First-principles data

3C-SiC (F-43m), Te on C's site, charge +1, 1 unpaired electron, no free-carrier scattering, 1e20 defects/cm³; PBEsol (partly with r²SCAN force constants) + T-matrix and Boltzmann transport (remark: the same calculation in r2SCAN missed its lab check on dopants that give free carriers; the defect's scattering is probably a little low; leaves out scattering by the defect's spin or reorientation; may not be converged in the phonon mesh); lattice thermal conductivity κ$_{L}$ at 300 K including only the force-constant perturbation of the defect 285 W/(m·K)